First-principles data

DFT (PBEsol) gives cadmium tin antimonide (CdSnSb2) (Fdd2) a calculated band gap Eg of 0.0 eV. GW (G₀W₀@HSE06) gives Ba4GeTeIBr (Imma) (Imma order with 100% unlike pairs) (remark: doubtful: the k-mesh, or the interpolation on it, may be too coarse) a calculated band gap Eg of 0.2 eV.